{"formula": "anatase (titanium dioxide)", "case": "H–Al defect pair (H_i–Al_Ti), charge 0, C1 symmetry, local vibrational mode: the highest of 2, mainly a stretch of O-H", "xc": "PBEsol at r²SCAN's lattice", "harmonic vibrational frequency [cm⁻¹]": 3416}
{"formula": "amorphous HfO2 with 6.7 OH/nm²", "case": "tetrakis(ethylmethylamido)hafnium adsorbed on a full inhibitor layer of aniline (bound by aniline + OH* → C6H6N* + H2O; 4.2 per nm²), slab cell with a surface area of 1.19 nm²", "xc": "transition-state theory on ωB97M-V//r²SCAN+rVV10", "remark": "not checked against measurements; crowded by its periodic images; one patch of a glass that a learned potential made; with estimated vibrations", "base-10 logarithm of the rate constant for desorption of the intact molecule in s⁻¹ at 150 °C": 10.3, "base-10 logarithm of the rate constant for desorption of the intact molecule in s⁻¹ at 250 °C": 12.3}
{"formula": "α-Al2O3", "sg": "R-3c", "case": "C on Al's site, charge 0, spin 1/2, about C3 symmetry, nucleus: Al with 6 O at 1.83 to 2.12 Å, 3.17 Å from the atom with the most spin, mean of 3 alike", "xc": "r²SCAN on HSE06 geometries", "remark": "the isotropic part lacks core polarization", "a_iso(²⁷Al) [MHz]": 14.7, "²⁷Al anisotropic hyperfine constant b (A∥ = a + 2b) [MHz]": 1.47}
{"formula": "silicon (Si)", "case": "F–Pt defect pair (F_i–Pt_Si), charge 0, C1 but nearly Cs symmetry, local vibrational mode: the only one, mainly a stretch of Si-F", "xc": "HSE06 at r²SCAN's lattice", "ω_harm (64-site cell, 1 k-point) [cm⁻¹]": 583}
{"formula": "hydroxylated β-Ga2O3(010), with 5.8 terminal OH and 5.8 bridging OH per nm²", "case": "surface O atom (bonded to 4 Ga; 3.3 Å below the surface's top heavy atom; one of 4 alike)", "xc": "HSE06 ΔSCF on r²SCAN+rVV10 geometries", "remark": "its lab check passed, but had no case like this", "O 1s CEBE (vs. vacuum, calibrated to one measured line) [eV]": 535.93, "O 1s chemical shift referenced to the substrate's own O 1s line [eV]": 0.17}
{"formula": "the gas-phase dissociative ionization e⁻ + HOBr → OH + Br⁺ + 2 e⁻", "xc": "CCSD(T)//ωB97X-D3(BJ)", "remark": "not checked against measurements", "thermodynamic threshold (T = 0 K) [eV]": 13.74}
{"formula": "(001)-oriented tetragonal BaTiO3 film (P4mm) sandwiched between shorted oxygen-terminated RuO2(110) electrodes", "case": "11 cation planes thick, ending in BaO, rutile RuO2 strained to fit the film, single domain", "xc": "RPBE on r²SCAN+rVV10 geometries", "remark": "the same calculation in HSE06 missed its lab check; an interface reacted; sensitive to spin", "n-type Schottky barrier with polarisation pointing away from the interface [eV]": 0.67, "n-type Schottky barrier with polarisation pointing towards the interface [eV]": 0.57, "φBp at the interface where P points from the electrode into the film [eV]": 1.22, "EF − EV at the interface that the polarisation points towards [eV]": 1.31}
{"formula": "S-doped (11-24)[1-100] symmetric tilt GB in hcp Ru", "case": "interstitial site of lowest energy, 1 impurity atom per 0.65 nm²", "xc": "r²SCAN", "remark": "this method missed its lab check", "energy of the segregated solute minus that of the solute on a substitutional site in bulk Ru [eV]": -2.37}
{"formula": "amorphous In-Ga-Zn oxide (In:Ga:Zn = 1:4:1)", "case": "Ga atom (bonded to 4 O; 3.88 Å from the defect) at interstitial H (charge +1; as a hydroxyl; nearest metals In at 2.5 Å, In at 2.7 Å, Ga at 3.0 Å, In at 3.2 Å and In at 3.3 Å)", "xc": "r²SCAN", "remark": "such values missed their lab check; a learned potential made the glass", "gallium-71 quadrupolar coupling C_Q [MHz]": -18.0, "η (EFG)": 0.68}
{"formula": "AlMe3 adsorbed on InP(100)-(2×2), ending in P dimers with one H each", "case": "adsorbed without dissociation, 0.72/nm²", "xc": "r²SCAN+rVV10", "remark": "at best metastable, as a reacted form is lower in r2SCAN+rVV10", "shortest bond length between an Al atom of the adsorbate and an P atom of the surface [Å]": 2.51, "largest adsorption-induced change in Al-C bond length [Å]": 0.053}
{"formula": "adsorbed HCOOH on bare Co(0001)", "case": "adsorbed without dissociation, 1.19/nm²", "xc": "r²SCAN+rVV10", "Bader charge on the adsorbate (net, positive for electron loss) [e]": -0.07, "Φ(with adsorbate) − Φ(without adsorbate) [eV]": -0.81, "size of the Hirshfeld-partitioned spin moment on the adsorbed species [μB]": 0.05}
{"formula": "Pca2₁ Hf0.5Zr0.5O2 with 6.25% Ce on the cation sites", "case": "film orientation (001), biaxial strain 0%, one Hf15Zr15Ce2O64 SQS, switching path: uniform, via tetragonal", "xc": "LDA", "remark": "not checked against measurements", "switching barrier Eb [meV per formula unit]": 46.3, "energy of the polarization-reversed state with respect to the starting state, for a fixed dopant arrangement [meV per formula unit]": 2.7, "spontaneous polarization Ps (half the switched charge along c) [μC cm⁻²]": 53.5}